Calculated properties

GGA-PBEsol run on (100) TiO2/SnO2 SL (anatase), 3 and 1 cation planes in turn, stress-free, space group Pmma, the ideal anatase cell's axes (remark: the same calculation in r2SCAN+rVV10 missed its lab check) finished: soft-mode frequency along a = 123 cm-1, soft-mode frequency along b = 43 cm-1, soft-mode frequency along c = 298 cm-1, soft-mode share of the ionic permittivity along a = 0.55, soft-mode share of the ionic permittivity along b = 0.20, soft-mode share of the ionic permittivity along c = 0.47
r²SCAN+rVV10 run on rock-salt MgO with 2 Zr for Mg and 4 Li for Mg in 16 formula units, lowest arrangement found, stress-free, space group C2/m, pseudocubic axes a ≤ b ≤ c (remark: this method missed its lab check) finished: soft-mode frequency along a = 253 cm-1, soft-mode frequency along b = 257 cm-1, soft-mode frequency along c = 257 cm-1, soft-mode share of the ionic permittivity along a = 0.18, soft-mode share of the ionic permittivity along b = 0.12, soft-mode share of the ionic permittivity along c = 0.12
GGA-PBEsol run on V-substituted TiO2 (rutile phase, 4 V replacing Ti, 1 Ti vacancy, 16 f.u. cell), lowest arrangement found, stress-free, space group C2, the ideal rutile cell's axes a ≤ b (remark: the same calculation in r2SCAN+rVV10 missed its lab check; functionals disagree on how polar it is; the cell is polar, so this may be a frozen ferroelectric's response; undoped rutile TiO2 comes out much too soft) finished: soft-mode frequency along a = 40 cm-1, soft-mode frequency along b = 40 cm-1, soft-mode frequency along c = 88 cm-1, soft-mode share of the ionic permittivity along a = 0.51, soft-mode share of the ionic permittivity along b = 0.51, soft-mode share of the ionic permittivity along c = 0.26
GGA-PBEsol run on rutile TiO2 with 2 Ti replaced by Sc and 1 by W in a supercell of 16 formula units, lowest arrangement found, stress-free, space group Cm, the ideal rutile cell's axes a ≤ b (remark: the same calculation in r2SCAN+rVV10 missed its lab check; the rutile cell can't hold a distortion that may lower it; functionals disagree on how polar it is; undoped rutile TiO2 comes out much too soft) finished: soft-mode frequency along a = 42 cm-1, soft-mode frequency along b = 42 cm-1, soft-mode frequency along c = 97 cm-1, soft-mode share of the ionic permittivity along a = 0.24, soft-mode share of the ionic permittivity along b = 0.24, soft-mode share of the ionic permittivity along c = 0.43
GGA-PBEsol run on perovskite-type SrTiO3/LaScO3 superlattice with (001) interfaces, 1 and 1 cation planes in turn, stress-free, space group Pc, pseudocubic axes a ≤ b (remark: the same calculation in r2SCAN+rVV10 missed its lab check; the cell is polar, so this may be a frozen ferroelectric's response; omits the quantum motion that keeps real SrTiO3 non-polar) finished: soft-mode frequency along a = 118 cm-1, soft-mode frequency along b = 118 cm-1, soft-mode frequency along c = 61 cm-1, soft-mode share of the ionic permittivity along a = 0.10, soft-mode share of the ionic permittivity along b = 0.10, soft-mode share of the ionic permittivity along c = 0.15
GGA-PBEsol run on anatase polymorph of TiO2 with 1 Ga and 1 Sb incorporated substitutionally at Ti sites for every 16 formula units, lowest arrangement found, stress-free, space group Pm, the ideal anatase cell's axes a ≤ b (remark: the same calculation in r2SCAN+rVV10 missed its lab check) finished: soft-mode frequency along a = 241 cm-1, soft-mode frequency along b = 237 cm-1, soft-mode frequency along c = 304 cm-1, soft-mode share of the ionic permittivity along a = 0.52, soft-mode share of the ionic permittivity along b = 0.15, soft-mode share of the ionic permittivity along c = 0.11
GGA-PBEsol run on perovskite BaZrO3 with 1 N for O and 1 F for O in 8 formula units, lowest arrangement found, stress-free, space group Pmm2, pseudocubic axes a ≤ b ≤ c (remark: the same calculation in r2SCAN+rVV10 missed its lab check; its symmetry isn't settled) finished: soft-mode frequency along a = 106 cm-1, soft-mode frequency along b = 117 cm-1, soft-mode frequency along c = 99 cm-1, soft-mode share of the ionic permittivity along a = 0.29, soft-mode share of the ionic permittivity along b = 0.39, soft-mode share of the ionic permittivity along c = 0.52
GGA-PBEsol run on rutile TiO2 with 1 In for Ti and 1 Ta for Ti in 16 formula units, lowest arrangement found, stress-free, space group Cm, the ideal rutile cell's axes a ≤ b (remark: the same calculation in r2SCAN+rVV10 missed its lab check; the rutile cell can't hold a distortion that may lower it; functionals disagree on how polar it is; the cell is polar, so this may be a frozen ferroelectric's response; undoped rutile TiO2 comes out much too soft) finished: soft-mode frequency along a = 41 cm-1, soft-mode frequency along b = 41 cm-1, soft-mode frequency along c = 92 cm-1, soft-mode share of the ionic permittivity along a = 0.26, soft-mode share of the ionic permittivity along b = 0.26, soft-mode share of the ionic permittivity along c = 0.22
DFT-LDA run on anatase TiO2 with 4 V for Ti and 1 Ti vacancy in 12 formula units, lowest arrangement found, stress-free, space group P1, the ideal anatase cell's axes a ≤ b (remark: the same calculation in r2SCAN+rVV10 missed its lab check; the cell is polar, so this may be a frozen ferroelectric's response) finished: soft-mode frequency along a = 78 cm-1, soft-mode frequency along b = 248 cm-1, soft-mode frequency along c = 356 cm-1, soft-mode share of the ionic permittivity along a = 0.27, soft-mode share of the ionic permittivity along b = 0.12, soft-mode share of the ionic permittivity along c = 0.19
DFT-LDA run on Zn/La co-doped BaZrO3 perovskite (1 Zn replacing Zr and 2 La replacing Ba per 8 f.u.), lowest arrangement found, stress-free, space group P1, pseudocubic axes a ≤ b ≤ c (remark: the same calculation in r2SCAN+rVV10 missed its lab check; the cell is polar, so this may be a frozen ferroelectric's response) finished: soft-mode frequency along a = 203 cm-1, soft-mode frequency along b = 196 cm-1, soft-mode frequency along c = 212 cm-1, soft-mode share of the ionic permittivity along a = 0.12, soft-mode share of the ionic permittivity along b = 0.13, soft-mode share of the ionic permittivity along c = 0.09
r²SCAN+rVV10 run on perovskite PbTiO3, (111) film at 0% biaxial strain, space group Cm, pseudocubic axes a ≤ b ≤ c (remark: this method missed its lab check; the cell is polar, so this may be a frozen ferroelectric's response; r2SCAN+rVV10 missed a lab check of how strain shifts anatase's soft mode) finished: soft-mode frequency along a = 56 cm-1, soft-mode frequency along b = 56 cm-1, soft-mode frequency along c = 139 cm-1, soft-mode share of the ionic permittivity along a = 0.53, soft-mode share of the ionic permittivity along b = 0.53, soft-mode share of the ionic permittivity along c = 0.54
r²SCAN+rVV10 run on In/F co-doped SrZrO3 perovskite (1 In replacing Zr and 1 F replacing O per 8 f.u.), lowest arrangement found, stress-free, space group P1, pseudocubic axes a ≤ b ≤ c (remark: this method missed its lab check) finished: soft-mode frequency along a = 216 cm-1, soft-mode frequency along b = 216 cm-1, soft-mode frequency along c = 116 cm-1, soft-mode share of the ionic permittivity along a = 0.19, soft-mode share of the ionic permittivity along b = 0.18, soft-mode share of the ionic permittivity along c = 0.12
DFT-LDA run on Mg-substituted BaTiO3 perovskite (1 Mg replacing Ti, 1 O vacancy, 8-f.u. cell), lowest arrangement found, stress-free, space group Cm, pseudocubic axes a ≤ b ≤ c (remark: the same calculation in r2SCAN+rVV10 missed its lab check; the cell is polar, so this may be a frozen ferroelectric's response) finished: soft-mode frequency along a = 83 cm-1, soft-mode frequency along b = 83 cm-1, soft-mode frequency along c = 150 cm-1, soft-mode share of the ionic permittivity along a = 0.35, soft-mode share of the ionic permittivity along b = 0.35, soft-mode share of the ionic permittivity along c = 0.17
GGA-PBEsol run on perovskite CaTiO3 with 2 Na for Ca and 2 Nb for Ti in 8 formula units, one quasi-random cell, stress-free, space group P1, pseudocubic axes a ≤ b ≤ c (remark: the same calculation in r2SCAN+rVV10 missed its lab check; the perovskite cell's tilts and polarity may come from its cation order; the cell is polar, so this may be a frozen ferroelectric's response) finished: soft-mode frequency along a = 74 cm-1, soft-mode frequency along b = 88 cm-1, soft-mode frequency along c = 92 cm-1, soft-mode share of the ionic permittivity along a = 0.46, soft-mode share of the ionic permittivity along b = 0.18, soft-mode share of the ionic permittivity along c = 0.14
GGA-PBEsol run on 24-formula-unit anatase TiO2 cell containing 2 Y_Ti and 1 oxygen vacancy (V_O), lowest arrangement found, stress-free, space group Pm, the ideal anatase cell's axes a ≤ b (remark: the same calculation in r2SCAN+rVV10 missed its lab check; the cell is polar, so this may be a frozen ferroelectric's response) finished: soft-mode frequency along a = 129 cm-1, soft-mode frequency along b = 239 cm-1, soft-mode frequency along c = 311 cm-1, soft-mode share of the ionic permittivity along a = 0.12, soft-mode share of the ionic permittivity along b = 0.18, soft-mode share of the ionic permittivity along c = 0.10
DFT-LDA run on Ruddlesden-Popper-type Ca5Hf4O13, stress-free, space group Cmc21, the ideal Ruddlesden-Popper cell's axes a ≤ b (remark: the same calculation in r2SCAN+rVV10 missed its lab check) finished: soft-mode frequency along a = 180 cm-1, soft-mode frequency along b = 180 cm-1, soft-mode frequency along c = 85 cm-1, soft-mode share of the ionic permittivity along a = 0.11, soft-mode share of the ionic permittivity along b = 0.11, soft-mode share of the ionic permittivity along c = 0.13